Simulation summary

When GaCsI3 (space group R-3m, no. 166) is calculated with r²SCAN+rVV10, the crystallographic density D_x is 4.24 g/cc, the ΔE vs. competing phases is 17 meV per atom and the cohesive energy of the solid is 2.72 eV/atom.

When Nb2TiGeC2 (space group P6_3/mmc, no. 194) is calculated with DFT-r2SCAN, the crystallographic density D_x is 7.10 g/cc, the ΔE vs. competing phases is 16 meV per atom, the cohesive energy of the solid is 6.83 eV/atom and the density of states at the Fermi level is 0.41 per eV per atom.